rhombohedral Tl2BaNp3O12 (R-3m) by r2SCAN → nearest neighbours (Np–O) 1.84 Å, nearest neighbours (Tl–O) 2.73 Å, nearest neighbours (Ba–O) 2.92 Å
cubic AlTa4Se8 (F-43m) by r2SCAN → nearest neighbours (Al–Se) 2.42 Å, nearest neighbours (Ta–Se) 2.52 Å